Computed values

## half-Heusler TiIrAs, -1% equibiaxial strain in (001)
PBEsol results
atomic volume: 17 Å^3/atom

## Al4AsO3 (space group I4/mmm)
LDA results
density of states N(E) averaged over approximately E_F ± 0.2 eV: 0.355 states/eV per atom

## HfZr2S5Se (space group P3m1)
rev-vdW-DF2 results
E_f: -1.7 eV/atom

## In4C2SSe (space group I-4)
PBEsol results
E_f: 0.2 eV/atom

## AgAlSe2 (space group P-4m2), +1.5% equibiaxial strain in (001)
r²SCAN results
lowest Γ-point phonon frequency excluding acoustic modes (imaginary reported as negative): 48.86 cm⁻¹
lattice thermal conductivity κ_L along c at room temperature: 1.087 W m-1 K-1

## MoRuNiAl (space group F-43m)
HSE06 results
computed band gap E_g: 0.0 eV

## Al7P2As2Sb3 (space group R3m)
r²SCAN results
E_f: -0.4 eV/atom

## Fe3Co4Ge (space group P4/mmm)
HSE06 results
compression modulus: 186 GPa

## HfZrS3Te (space group P3m1), +1.5% equibiaxial strain in (0001)
LDA results
density of states N(E) averaged over approximately E_F ± 0.2 eV: 0.237 states/eV per atom

## TaNiGa (space group F-43m), +1% biaxial strain in the (001) plane
PET-OMat-S (machine-learned potential) results
lowest Γ-point phonon frequency excluding acoustic modes (imaginary reported as negative): 188.9 cm⁻¹

## BaPt (space group R-3m)
HSE06 results
remark: doubtful
lowest Γ-point phonon frequency excluding acoustic modes (imaginary reported as negative): 55.56 cm⁻¹

## LaGaSe2 (space group P21), +3% biaxial strain in the (001) plane, other dimensions held
B1WC results
computed band gap E_g: 1.3 eV